Computed values

formula  symmetry  system  theory  remark  result
free-standing (001) slab of polar orthorhombic (Pca21) Hf0.5Zr0.5O2 with 6 cation layers  -  c as the polar axis, Hf layers alternating with Zr layers, 26 Å² surface cell with 1 H⁺ bound to the negative side and 1 OH⁻ to the positive side  one-shot HSE06 on r²SCAN+rVV10 orbitals and geometries  not checked against measurements  surface energy per unit area (mean of both faces, relative to the crystal and free H2O at 0 K) 1.21 J/m²; energy measured from the monoclinic (P21/c) bulk and a reservoir of free H2O at 0 K 400.6 meV per cation; bulk energy of the parent phase with respect to monoclinic P21/c bulk 66.7 meV per cation
wurtzite GaN  P63mc  N on Ga's site, net spin 1 μB at charge -1 and 2 μB at charge -2  DFT-r2SCAN  the spin is unsure  generalised configuration coordinate offset ΔQ between the -1 and -2 charge states 1.44 amu^½ Å; maximum ionic displacement between the -1 and -2 charge states 0.15 Å